DFT results

Compound  Functional  Result
P42/nmc ZrO2(101) on I41/amd YVO4(100)  r2SCAN+rVV10 with HSE06 band edges  VBM of ZrO₂ relative to YVO₄ -0.0507 eV; CBM of ZrO₂ relative to YVO₄ 1.19 eV
WSe₂(0001)/Te(101̄0), lattice match 2  r2SCAN+rVV10 with HSE06 band edges  VBM of WSe₂ relative to Te -0.470 eV; CBM of WSe₂ relative to Te 0.533 eV